When a (11-22) slab of hexagonal Zr5CuPb3 (P63/mcm) is calculated with DFT-r2SCAN, the surface energy is 1.49 J/m2. When the (331) surface of Cd3ZnSe4 (P-43m) is calculated with r²SCAN+rVV10, the surface energy is 0.61 J/m2. We ran DFT-r2SCAN on a (2 1 0) slab of cubic La32N31S (Pm-3m) and found that its surface energy is 0.84 J/m2. We ran DFT-r2SCAN on a (0 0 1) slab of monoclinic Zr5O2N5 (C2/m) and found that its surface energy is 1.46 J/m2. When a (1 0 0) slab of cubic LiB6 (Pm-3m) is calculated with DFT-r2SCAN (remark: perhaps lowered by a distortion), the surface energy is 1.30 J/m2. We ran r²SCAN+rVV10 on a (2 1 1) slab of tetragonal MgAl2Te4 (I-4) and found that its surface energy is 0.56 J/m2. When a (1 3 1) slab of orthorhombic GdZn3 (Pnma) is calculated with DFT-r2SCAN, the surface energy is 1.23 J/m2. We ran r²SCAN+rVV10 on a (1 1 -1) slab of monoclinic Cd2Si2SbP3 (C2) and found that its surface energy is 0.80 J/m2. We ran r²SCAN+rVV10 on a (1 1 0) slab of chalcopyrite MgSnAs2 and found that its surface energy is 0.77 J/m2. When a (0001) slab of hexagonal UReB3 (P63/mmc) is calculated with DFT-r2SCAN, the surface energy is 2.85 J/m2. We ran r²SCAN+rVV10 on a (2 1 0) slab of cubic Zr2Pd (Fd-3m) and found that its surface energy is 2.05 J/m2. When a (0 1 0) slab of monoclinic Co3Ir5 (C2/c) is calculated with DFT-r2SCAN, the surface energy is 2.44 J/m2. When a (0 0 1) slab of tetragonal YZrBi (I4/mmm) is calculated with DFT-PBEsol, the surface energy is 0.88 J/m2. When the (111) surface of CuCrTeO6 (Pnn2) is calculated with r²SCAN+U, the surface energy is 0.93 J/m2. When a (3 1 -1) slab of monoclinic Ti4BN3 (C2/m) is calculated with DFT-r2SCAN, the surface energy is 1.53 J/m2. We ran r²SCAN+rVV10 on the (01-15) surface of GaAlSbAs (R3m) and found that its surface energy is 0.89 J/m2. When the (103) surface of Li2MgSnS4 (I-4) is calculated with DFT-r2SCAN, the surface energy is 0.70 J/m2. We ran DFT-r2SCAN on a (1 3 1) slab of orthorhombic Ti5Ir (Cmmm) and found that its surface energy is 1.99 J/m2. We ran r²SCAN+rVV10 on the (010) surface of YInTe3 (Ama2) and found that its surface energy is 0.09 J/m2. We ran DFT-r2SCAN on a (1 1 0) slab of monoclinic Ho3CO2 (C2/c) and found that its surface energy is 1.39 J/m2. When a (3 0 1) slab of tetragonal FePd8 (I4/mmm) is calculated with DFT-r2SCAN, the surface energy is 1.57 J/m2. When a (0 0 1) slab of tetragonal Bi3O2S3 (I4/mmm) is calculated with r²SCAN+rVV10, the surface energy is 0.30 J/m2. When a (1 1 1) slab of monoclinic PbW2O8 (P2/c) is calculated with DFT-r2SCAN, the surface energy is 0.52 J/m2. When a (01-15) slab of rhombohedral InSi6Te8 (R-3) is calculated with r²SCAN+rVV10, the surface energy is 0.18 J/m2. When a (1 1 -1) slab of monoclinic LaMoO4 (C2/c) is calculated with r²SCAN+U, the surface energy is 0.86 J/m2. We ran DFT-r2SCAN on a (3 3 1) slab of ZrNiSn half-Heusler (non-spin-polarized) (remark: may be polar) and found that its surface energy is 2.08 J/m2. When the (101) surface of Ba2SiO4 (Pnma) is calculated with DFT-r2SCAN, the surface energy is 0.76 J/m2. We ran r²SCAN+rVV10 on a (0001) slab of trigonal Mg2Al2Se4S (P-3m1) and found that its surface energy is 0.12 J/m2. When a (1 1 6) slab of tetragonal YPd5Al2 (I4/mmm) is calculated with DFT-r2SCAN, the surface energy is 1.65 J/m2. When a (1 3 -1) slab of monoclinic Hf2TiO6 (P21/c) is calculated with DFT-r2SCAN, the surface energy is 1.27 J/m2. We ran DFT-r2SCAN on a (0 1 0) slab of orthorhombic V5Ge (Cmmm) and found that its surface energy is 2.18 J/m2. When a (0 0 1) slab of monoclinic InSb2S4I (C2/m) is calculated with DFT-r2SCAN (remark: may be polar), the surface energy is 0.30 J/m2.